First-principles data

crystal; symmetry; system; functional; remark; result
Cu2HfSe3; P21/m; neutral Se monovacancy (VSe) (next to 3 Cu and 1 Hf), supercell of 24 atoms; r2SCAN+D3(BJ); -; "mean radial shift ⟨Δr⟩ of the defect's first neighbours (negative if inward) -0.144 Å; maximum atomic displacement in the host lattice 0.290 Å"
SrIrIn2Ga2; Pmma; neutral Ir monovacancy (VIr), supercell of 24 atoms; r²SCAN; -; "mean radial shift ⟨Δr⟩ of the defect's first neighbours (negative if inward) -0.081 Å; maximum atomic displacement in the host lattice 0.272 Å"
Fe5GaAl2; I4/mmm; neutral Fe monovacancy (VFe) (next to 8 Fe), supercell of 32 atoms; GGA-PBEsol; -; "mean radial shift ⟨Δr⟩ of the defect's first neighbours (negative if inward) -0.183 Å; maximum atomic displacement in the host lattice 0.184 Å"
AgMnO2; C2/m; neutral O monovacancy (VO), supercell of 36 atoms; r²SCAN; not the ground state; "mean radial shift ⟨Δr⟩ of the defect's first neighbours (negative if inward) -0.122 Å; maximum atomic displacement in the host lattice 0.438 Å"
Sr2Ga2Ge; C2/m; neutral Ge monovacancy (VGe), supercell of 30 atoms; r²SCAN; -; "mean radial shift ⟨Δr⟩ of the defect's first neighbours (negative if inward) -0.048 Å; maximum atomic displacement in the host lattice 0.177 Å"
Fe15Si; Pm-3m; neutral Fe vacancy (site 1 of 4), 32-atom cell; r²SCAN; -; "mean radial shift ⟨Δr⟩ of the defect's first neighbours (negative if inward) -0.099 Å; maximum atomic displacement in the host lattice 0.099 Å"
Ga5Al7; C2/m; neutral Ga antisite on the Al site (GaAl) (next to 7 Al and 5 Ga), supercell of 36 atoms; r²SCAN; -; "mean radial shift ⟨Δr⟩ of the defect's first neighbours (negative if inward) 0.015 Å; maximum atomic displacement in the host lattice 0.090 Å"
Sr3Mg2; P4/mmm; neutral Sr monovacancy (VSr) (site 3 of 4), supercell of 40 atoms; r²SCAN; -; "mean radial shift ⟨Δr⟩ of the defect's first neighbours (negative if inward) -0.336 Å; maximum atomic displacement in the host lattice 0.654 Å"
LiCa2AgCl6; R3; neutral Ca monovacancy (VCa) (site 2 of 2), supercell of 30 atoms; GGA-PBEsol; -; "mean radial shift ⟨Δr⟩ of the defect's first neighbours (negative if inward) -0.032 Å; maximum atomic displacement in the host lattice 1.638 Å"
In2Al2AsSb3; Cm; neutral As-on-Al antisite (site 2 of 4), 48-atom cell; r²SCAN; -; "mean radial shift ⟨Δr⟩ of the defect's first neighbours (negative if inward) 0.106 Å; maximum atomic displacement in the host lattice 0.112 Å"
AuBiO2; C2/m; neutral Bi-on-Au antisite (site 2 of 2), 32-atom cell; r²SCAN; -; "mean radial shift ⟨Δr⟩ of the defect's first neighbours (negative if inward) 0.355 Å; maximum atomic displacement in the host lattice 0.786 Å"
Ta3W2Fe; P4/mmm; neutral W monovacancy (VW), supercell of 24 atoms; r²SCAN; doubtful: the result may have an error that comes from the set-up or the analysis; mean radial shift ⟨Δr⟩ of the defect's first neighbours (negative if inward) -0.025 Å
Li2MnF5; C2/c; neutral Mn monovacancy (VMn), supercell of 32 atoms; r²SCAN; -; "mean radial shift ⟨Δr⟩ of the defect's first neighbours (negative if inward) 0.146 Å; maximum atomic displacement in the host lattice 1.637 Å"
Co4NiCu; P-6; neutral Cu monovacancy (VCu), supercell of 36 atoms; r²SCAN; -; "mean radial shift ⟨Δr⟩ of the defect's first neighbours (negative if inward) -0.040 Å; maximum atomic displacement in the host lattice 0.052 Å"
Ba2SrB2O6; C2/m; neutral Ba vacancy, 33-atom cell; r²SCAN; -; "mean radial shift ⟨Δr⟩ of the defect's first neighbours (negative if inward) 0.242 Å; maximum atomic displacement in the host lattice 0.754 Å"
GdNi2; Fd-3m; neutral Gd monovacancy (VGd), supercell of 24 atoms; GGA-PBEsol; -; "mean radial shift ⟨Δr⟩ of the defect's first neighbours (negative if inward) -0.067 Å; maximum atomic displacement in the host lattice 0.570 Å"
Ga2AlN2As; Pm; neutral N monovacancy (VN) (site 2 of 4), supercell of 24 atoms; r²SCAN; -; "mean radial shift ⟨Δr⟩ of the defect's first neighbours (negative if inward) 0.030 Å; maximum atomic displacement in the host lattice 0.541 Å"
GaAsS3Se; P1; neutral Se-on-S antisite (site 2 of 3), 36-atom cell; r²SCAN; -; "mean radial shift ⟨Δr⟩ of the defect's first neighbours (negative if inward) 0.043 Å; maximum atomic displacement in the host lattice 0.076 Å"
K2HSBr; P21/m; neutral S monovacancy (VS), supercell of 40 atoms; HSE; -; "mean radial shift ⟨Δr⟩ of the defect's first neighbours (negative if inward) -1.342 Å; maximum atomic displacement in the host lattice 1.343 Å"
Mg3YCu8; P1; neutral Mg monovacancy (VMg) (next to 12 Cu, 1 Mg and 3 Y), supercell of 36 atoms; r²SCAN; -; "mean radial shift ⟨Δr⟩ of the defect's first neighbours (negative if inward) -0.008 Å; maximum atomic displacement in the host lattice 0.353 Å"
Au4AgZn2Al; R-3m; neutral Au-on-Ag antisite, 32-atom cell; r²SCAN; -; "mean radial shift ⟨Δr⟩ of the defect's first neighbours (negative if inward) 0.009 Å; maximum atomic displacement in the host lattice 0.040 Å"
TiClI2; Ama2; neutral Ti monovacancy (VTi), supercell of 32 atoms; r2SCAN+D3(BJ); -; "mean radial shift ⟨Δr⟩ of the defect's first neighbours (negative if inward) 0.397 Å; maximum atomic displacement in the host lattice 0.418 Å"
Hf3S5Te; P31m; neutral Te monovacancy (VTe), supercell of 54 atoms; r2SCAN+D3(BJ); -; "mean radial shift ⟨Δr⟩ of the defect's first neighbours (negative if inward) 0.258 Å; maximum atomic displacement in the host lattice 0.259 Å"
ZrCuSn; P63mc; neutral Cu vacancy, 36-atom cell; r²SCAN; -; "mean radial shift ⟨Δr⟩ of the defect's first neighbours (negative if inward) -0.067 Å; maximum atomic displacement in the host lattice 0.106 Å"